Computed values

Crystal, Space group, Case, Functional, Result
NaAlGeO4, I-4, -, evGW0@PBEsol, calculated band gap 7.40 eV
MoSiSb, I4mm, -, r2SCAN, phonon-limited basal-plane resistivity at 300 K 25.72 micro-ohm cm; phonon-limited resistivity along the c axis at 300 K 16.36 micro-ohm cm; electron-phonon coupling strength λ 0.682; mean free path of electrons at 300 K 5.246 nm
Rb3TeF, Pm-3m, +1% biaxial strain in the (001) plane, DD-r2SCANH+SOC, calculated minimum direct band gap 3.868 eV
Ga2PN, P4/mmm, "+2.4% biaxial strain in the (001) plane, other dimensions held", PET-OMAD-S (machine-learned potential), lowest optical-branch frequency at the BZ center (negative for an imaginary mode) -264.7 cm-1